Computed values

Mn2CrGeS6 [No. 146], +4.5% uniaxial strain along [0001]
functional: HISS
theoretical band gap: 0.00 eV

BaMgSeSO8 [R3]
functional: DD-RSH-CAM
theoretical band gap: 9.22 eV

ordered Ga0.6Al0.4As [No. 119], +2% biaxial strain in the (001) plane
functional: HSE06
remark: doubtful: the k-mesh, or the interpolation on it, may be too coarse
theoretical band gap: 1.51 eV
experiment: Ga0.6Al0.4As (alloy, F-43m): band gap 1.92 eV (film, 296 K, band-edge photoluminescence peak energy, composition by AES)

SrLa2HfO6 [R-3]
functional: HSE06
theoretical band gap: 5.53 eV